Computed values

IrRuRh3NiAl6 in Fmmm by optB86b-vdW (remark: doubtful: it includes the strain energy of another functional's geometry) → energy of mixing from Ru2Rh3NiAl6 and Ir2Rh3NiAl6 in the Pmmm structure -14.02 meV/atom